Computed values

| formula | space group | case | functional | remark | result |
|---|---|---|---|---|---|
| Li2GaBS4 | No. 82 | - | r2SCAN | - | average volume per atom 17 Å3/atom |
| Cs4RbCuO2Te | P4/mmm | - | r2SCAN | - | average volume per atom 37 Å3/atom |
| Hf2TiTe3H6 | No. 8 | - | vdW-DF-C09 | - | average volume per atom 13 Å3/atom |
| Sc6SiGeC2 | No. 225 | +1.6% biaxial strain in (001), no Poisson relaxation | PBEsol | - | lowest ω_opt(Γ) (< 0 if imaginary) 81.46 cm⁻¹ |
| HfNbPd4 | Pmmm | on the lattice of TaNbPd4 | PBEsol | - | λ_e-ph 0.367; electron mean free path at 300 K 7.676 nm |
| Ti3VCr2N6 | C2/m | - | PBEsol | doubtful | DOS within ~0.4 eV of E_F 0.612 states/eV per atom; spin polarization near the Fermi level 3.36 %; G_VRH 164.5 GPa; aggregate Young's modulus Y (VRH) 415.8 GPa; maximum phonon frequency at Γ (simulation cell) 621.2 cm⁻¹; maximum atom-resolved spin moment 1.627 μB |
| La2Rh2Sb | Immm | - | PBEsol | - | K_0 104 GPa |
| ScAgGa | P-6m2 | - | PBEsol | - | K_0 97 GPa |
| RbAgTe | P63/mmc | - | HSE06 | - | computed band-gap energy 1.3 eV |
| Sr2Mg2HfScAu4 | No. 21 | - | HISS+SOC | - | DOS within ~0.2 eV of E_F 0.680 states/eV per atom |
| chalcopyrite zinc tin phosphide | - | under uniaxial strain of -3% in the [110] direction | r2SCAN | without LO-TO splitting | highest optical phonon frequency at Γ 363 cm⁻¹ |
| HfSb2 | P4/nmm | - | OFR2 | - | E_f -0.4 eV per atom |
| TaPdS2 | No. 166 | - | PBEsol | without LO-TO splitting | highest optical phonon frequency at Γ 458 cm⁻¹ |
| Zn2Cd3S2Te3 | No. 44 | - | HSE06 | - | average volume per atom 29 Å3/atom |
| Ta2Nb2Pt | No. 8 | under uniaxial strain of +2.4% in the [010] direction | r2SCAN+SOC | - | DOS within ~0.2 eV of E_F 0.752 states/eV per atom |
| Ba3MgO | No. 221 | - | r2SCAN | without LO-TO splitting | highest optical phonon frequency at Γ 139 cm⁻¹ |